First-principles data

According to r2SCAN+rVV10, Ba2Ag2Se3 (C2/m) has an electron density-of-states effective mass of 0.23 m0, an electron effective density of states (Nc) at 300 K of 2.7e+18 per cm³, an energy of the next conduction band above the lowest one of 0.71 eV, a m_h* of 0.75 m0, a hole density-of-states effective mass of 1.2 m0 and an effective density of states for holes at T = 300 K of 3.1e+19 per cm³. According to r²SCAN, Ca3PtAg2 (Cmmm) has an ε″ (interband, 0.5 eV) of 25, an ε″ (interband, 0.75 eV) of 12, an ε″ (interband, 1 eV) of 13, an ε″ (interband, 1.25 eV) of 15, an ε″ (interband, 1.5 eV) of 17 and an ε″ (interband, 2 eV) of 8.5.